{"formula": "Sc3Zr2Co2", "case": "slab model of the (001) surface, with a thickness of about 15 Å, orientation given in the ordered crystal's own axes", "xc": "HSE06", "N(E) within ~0.2 eV of EF [states/eV per atom]": 0.955}